Computed values

Task: estimate the DFT (r2SCAN) result for the (010) surface of Ba2BiTaO6 (space group C2/m) (6.1 Å film).
Answer: ionisation energy 5.49 eV